First-principles data

La2 Np1 O6 (space group C2/m); r²SCAN; density-of-states mass of conduction electrons 9.1 m₀; effective density of states for electrons at T = 300 K 6.9e+20 per cm³; energy separation to the next conduction band of the same spin 0.25 eV; energy of the opposite-spin conduction band minimum above the CBM 0.45 eV; effective hole mass 2.8 m₀; density-of-states mass md* for holes 4.3 m₀
Ac1 Cr1 O6 Pu1 (space group P-31c); r²SCAN+U; formation enthalpy -2.9 eV/atom
AgTiTeO6 (space group C2/c); r²SCAN; hull distance 28 meV/atom; E_coh per atom 4.55 eV/atom; calculated density 5.64 g/cc; ΔEf with SOC -1.556 eV/atom
Mg1 Ni6 Si4 (space group P-6m2); r²SCAN; bare intraband plasma frequency ħω_p 3.92 eV; minimum principal-axis bare plasma energy ħω_p,min 3.66 eV; energy of the lowest plasmon mode 19.00 eV; fraction of incident sunlight absorbed by an opaque specimen 43 %; daylight transmittance of a 10 nm film 24 %; hyperbolic window width 0.00 eV
C4 Hf1 Nb1 Ti2 (space group P2/m); r²SCAN; shortest Ti–C distance 2.19 angstrom; shortest Nb–C distance 2.23 angstrom; shortest Hf–C distance 2.26 angstrom
Pd2Au3In2 (space group C2/m); r²SCAN; Pd 4d orbital occupancy per atom 9.4; barycentre of the filled part of the Pd 4d band referenced to the Fermi energy -2.75 eV; Au 5d orbital occupancy per atom 9.7; barycentre of the filled part of the Au 5d band referenced to the Fermi energy -4.73 eV; In 5s orbital occupancy per atom 1.2; barycentre of the filled part of the In 5s band referenced to the Fermi energy -6.44 eV
Pd3 Sr2 Zn6 (space group P-62m); r²SCAN; L* 86; colour parameter a* -1; CIELAB b* 2; metric chroma C*ab 2
FrLu3F10 (space group P3m1); r²SCAN; conduction-band effective mass 0.51 m₀
Cd1 O12 Pu3 Tl4 (space group Im-3m); r²SCAN+U; computed band gap with SOC 0.90 eV
Rb2HfF6 (space group P42/mnm); HSE; computed lowest direct bandgap 8.81 eV; computed band gap with SOC 8.81 eV; computed minimum direct band gap with spin-orbit coupling 8.81 eV
Cs1 I6 Rb2 Sc1 (space group R3); r²SCAN+rVV10; shortest Sc–I distance 2.90 angstrom; shortest Rb–I distance 3.59 angstrom; shortest Cs–I distance 3.64 angstrom
Sb2 Zn1 Zr1 (space group Amm2); r²SCAN; electric field gradient Vzz at Zr 2.53 ×10²¹ V/m²; quadrupole asymmetry parameter for zirconium 0.15; absolute value of eQV_zz/h at the zirconium nucleus 10.8 MHz; max. NQR freq. (Zr) 3.22 MHz; electric field gradient Vzz at Zn 3.41 ×10²¹ V/m²; quadrupole asymmetry parameter for zinc 0.26